r2SCAN on HSE06 geometries gives Sn on Si's site next to interstitial O in alpha-quartz SiO2 in P3221 (charge +2, spin 1, about C1 symmetry, nucleus: Sn with 5 O at 1.88 to 2.39 Å, part of the defect, 3.42 Å from the atom with the most spin) a local spin population from Voronoi analysis of 0.000 electrons.
PBEsol on HSE06 geometries predicts that Cd on Si's site in diamond cubic Si in Fd-3m (charge 0, spin 1, about C3v symmetry, nucleus: Si with 4 Si at 2.31 to 2.36 Å, 2.31 Å from the atom with the most spin, mean of 3 alike) (remark: the ground state is unsure) has a local spin population from Voronoi analysis of 0.014 electrons.
r2SCAN on HSE06 geometries gives C incorporated on the O sublattice in ferroelectric orthorhombic hafnium dioxide (charge +3, spin 1/2, on the O site with 4 Hf at a mean 2.18 Å, about C1 symmetry, nucleus: C with 2 O at 1.39 Å and 3 Hf at 2.25 to 2.74 Å, part of the defect and with the most spin) (remark: the electron may be partly the host's own) a local spin population from Voronoi analysis of 0.575 electrons.
r2SCAN on HSE06 geometries gives N incorporated on the C sublattice neighboring B incorporated on the C sublattice in 4H-carborundum in P6₃mc (4H polytype, charge +1, spin 1/2, on the hexagonal site of C and the quasi-cubic site of C, about C1 symmetry, nucleus: C with 4 Si at 1.89 to 1.91 Å, 3.07 Å from the atom with the most spin) a local spin population from Voronoi analysis of 0.098 electrons.